Simulation summary

hydroxylated α-cristobalite SiO2(101) (single silanols, 4.9 OH/nm²), reaction B-O-H* + InMe3 → B-O-InMe2* + CH4 (next cycle's ligand exchange; following O-H* + BCl3 → O-BCl2* + HCl and then O-BCl2* + H2O → O-BCl(OH)* + HCl and then O-BCl(OH)* + H2O → O-B(OH)2* + HCl; the grafted B is bonded to one O of the surface), 1.63 nm² supercell
functional: rev-vdW-DF2//r²SCAN+rVV10
remark: not checked against measurements; other bonds change too
reaction energy with reactants and products at infinite separation: -1.57 eV
net energy change for adsorption plus surface reaction, starting from separated reactants and excluding product desorption: -1.61 eV
desorption energy of the gaseous byproduct: 0.03 eV

otherwise uncovered germanium (001) surface with 2×1 periodicity, reaction H* + H* → H2(g) (recombinative desorption) at facing atoms of two dimer rows (Ge-H and Sn-H), 2.56 nm² surface cell
functional: rev-vdW-DF2//r²SCAN+rVV10
remark: not checked against measurements
reaction energy ΔE_r to the isolated products: 0.15 eV
ΔE_r to the adsorbed product state, prior to desorption: 0.17 eV
desorption energy E_des (gaseous product): -0.02 eV

SiCl2F2* → SiClF2* + Cl* on the Si-terminated Mo5Si3(110) surface
functional: r²SCAN+rVV10//rev-vdW-DF2
remark: not checked against measurements
ΔE_r (each adsorbed species calculated separately): -1.41 eV

reaction Al(EtCp)I2* → AlI2* + (EtCp)* on Al-terminated Ni2Al3(10-11)
functional: r²SCAN+rVV10//rev-vdW-DF2
remark: this method puts whole depositions too far uphill; an adsorbate's ring lies on the surface, and has nearly left its metal
ΔE_r (each adsorbed species calculated separately): -0.15 eV

Si3H8(ads) → SiH3SiH2SiH2(ads) + H(ads) on iPr-dad-precovered (0.6 nm⁻²) Ni/Si-terminated NiSi(111), 1.54 nm² cell, iPr-dad: 1,4-diisopropyl-1,4-diazabutadiene
functional: r²SCAN+rVV10//rev-vdW-DF2
remark: not checked against measurements; an adsorbed state may be short-lived
ΔE_r (each adsorbed species calculated separately): -1.57 eV

reaction Cu(dmap)* → Cu* + dmap* on Al/Cu-terminated θ-CuAl2(101), dmap: 1-dimethylamino-2-propoxide
functional: optB88-vdW//rev-vdW-DF2
remark: this method puts whole depositions too far uphill
ΔE_r (each adsorbed species calculated separately): -0.21 eV

dissociation of adsorbed HCOOH into adsorbed HCOO and H on the Ir(111) surface precovered with 1.9 MeCp ligands per nm², surface cell area 1.61 nm²
functional: r²SCAN+rVV10//rev-vdW-DF2
remark: not checked against measurements
ΔE_r (each adsorbed species calculated separately): -0.81 eV

the reaction Rh(cyclo[C(CHCH3)CHCHCHCH])(cod)* → Rh(cod)* + cyclo[C(CHCH3)CHCHCHCH]* on Rh(211), cod: 1,5-cyclooctadiene
functional: r²SCAN+rVV10//rev-vdW-DF2
remark: this method puts whole depositions too far uphill; a bond is so stretched that an adsorbate may be little more than its pieces; an adsorbate's ring lies on the surface, and has nearly left its metal; the slab's lower magnetic state isn't used
ΔE_r (each adsorbed species calculated separately): -0.88 eV

CH3OH(ads) → CH3O(ads) + H(ads) on Ru(10-15) with 0.6 nm⁻² of preadsorbed para-cymene, 1.69 nm² cell, cymene: p-cymene
functional: RPBE//rev-vdW-DF2
remark: not checked against measurements; the search may have missed a lower arrangement of the layer
ΔE_r (each adsorbed species calculated separately): -0.84 eV

the reaction Al(CH3)F* → AlF* + CH3* on Pt(111)
functional: optB88-vdW//rev-vdW-DF2
remark: this method puts whole depositions too far uphill; a bond is so stretched that an adsorbate may be little more than its pieces
ΔE_r (each adsorbed species calculated separately): -0.38 eV

SiI2OC(CH3)(CHC(CH3)(O))* → SiIOC(CH3)(CHC(CH3)(O))* + I* on Co/Si-terminated CoSi2(110)
functional: RPBE//rev-vdW-DF2
remark: not checked against measurements
ΔE_r (each adsorbed species calculated separately): -0.22 eV

Si3H8* + Cl* → SiH3SiH2SiH2* + HCl* at the Si-terminated (111) facet of NiSi2 with 8.7 Cl per nm² already preadsorbed, surface cell area 1.15 nm²
functional: rev-vdW-DF2
remark: not checked against measurements; the surface itself rearranges; the layer rearranges into a higher form than its reference, and a lower one may exist
ΔE_r (each adsorbed species calculated separately): 0.65 eV

surface reaction N2H4(ads) → 2 NH2(ads) on Mo(321) with NH preadsorbed at a coverage of 12.6 nm⁻², surface cell area 1.11 nm²
functional: r²SCAN+rVV10//rev-vdW-DF2
remark: not checked against measurements
ΔE_r (each adsorbed species calculated separately): -4.31 eV

GaF3(01-12), fivefold site, ligand transfer F* + AlCl(CH3)2 → Cl* + AlF(CH3)2, which hands Cl to a top Ga atom (originally bonded to 5 F; already with 2 Cl in place of as many F), 2.01 nm² surface cell
functional: HSE06-D3(BJ)//r²SCAN+rVV10
remark: not checked against measurements; other bonds change too; the ligand ends on another atom
ΔE (separated reactants → separated products): -0.54 eV

amorphous InGaZnO4, reaction In-O + NH3 → In-NH2 + H-O of one molecule with one In-O bond, at one 2.27 Å bond picked for a low product, with the attacked In bonded to 5 O, and the leaving O to 1 Ga, 2 Zn and 1 In at angles of 90°, 95° and 118° to the bond
functional: r²SCAN on r²SCAN+rVV10 geometries
remark: the same calculation in r2SCAN+rVV10 missed its lab check on reaction energies; a learned potential made the glass; other bonds change too; the search is unsure in glasses with a metal; the attacked bond doesn't fully break; includes a lasting rearrangement of the glass
ΔE_r with respect to the isolated gas molecule and the empty glass host (exothermic if < 0): 0.16 eV

amorphous Nb2O5, reaction Nb-O + H2 → Nb-H + H-O of one molecule with one Nb-O bond, mean over 3 typical bonds
functional: PBE0-D3(BJ) on r²SCAN+rVV10 geometries
remark: the same calculation in r2SCAN+rVV10 missed its lab check on reaction energies; a learned potential made the glass; the search is unsure in glasses with a metal; reducing the cations instead may be far more favourable; at some sites the attacked bond doesn't fully break
ΔE_r with respect to the isolated gas molecule and the empty glass host (exothermic if < 0): 1.07 eV